{"compound": "GaMe3 adsorbed on fluorinated anatase TiO2(101), with 5.2 terminal F and 5.2 bridging F per nm²", "system": "molecular adsorption, coverage 0.86 nm⁻²", "method": "r2SCAN+rVV10", "remark": "the gap nearly closes, so it's sensitive to the cell and method", "shortest bond length between an Ga atom of the adsorbate and an F atom of the surface [Å]": 2.28, "largest Ga-C bond length change upon adsorption [Å]": 0.025}